DFT results

Formula & Case & Theory & Remark & Electric quadrupole interaction constant C_Q(⁶⁷Zn) [MHz] & Electric-field-gradient (EFG) asymmetry η \\
\hline
amorphous phase of In-Ga-Zn-O with 2:1:3 cation stoichiometry & Zn atom (bonded to 4 O at 1.90 to 2.11 Å), defect-free, melt-quenched sample 1 & r2SCAN meta-GGA & such values missed their lab check; a learned potential made the glass & 24.9 & 0.67 \\